Computed values

formula & space group & case & theory & remark & electron work function [eV] \\
\hline
MnAu$_{2}$Zn(110) surface & Fm-3m & t$_{film}$ = 4.4 Å & optPBE-vdW & - & 4.61 \\
V$_{3}$C(010) surface & Pnma & t$_{film}$ = 9.8 Å & r2SCAN meta-GGA & - & 4.03 \\
Mg$_{3}$PtGa$_{3}$Ge$_{2}$(10-10) surface & P-62m & t$_{film}$ = 11.7 Å & DFT (PBEsol) & - & 3.87 \\
ZrVTe$_{4}$ & - & v$_{Te}^{0}$ defect (next to 1 V and 2 Zr) in a sheet, 36-atom supercell & r2SCAN meta-GGA & doubtful & 5.26 \\
TiIrGe(001) surface & Pnma & t$_{film}$ = 11.0 Å & DFT (PBEsol) & - & 4.20 \\
Ba$_{2}$O(100) surface & P4/nmm & t$_{film}$ = 7.6 Å & HSE06 hybrid DFT & - & 2.07 \\
Pd$_{3}$Ag$_{4}$(010) surface & Immm & t$_{film}$ = 9.9 Å & r2SCAN meta-GGA & - & 4.68 \\
PtTa$_{2}$S$_{4}$Se$_{2}$ & C2/m & 2D sheet, 1-layer slab & r2SCAN+D3(BJ) & - & 5.26 \\
NbRh & - & slab cut parallel to the (101) plane, slab thickness of about 11 Å & HSE06 hybrid DFT & - & 4.31 \\
Ag4In5 & C2/m & (100) surface, 5.0 Å film & r2SCAN meta-GGA & - & 4.07 \\
NbCoAl(100) surface & Pnma & t$_{film}$ = 12.1 Å & r2SCAN+rVV10 & - & 4.35 \\
CoPd$_{2}$(001) surface & C2/m & t$_{film}$ = 11.9 Å & r2SCAN meta-GGA & - & 4.71 \\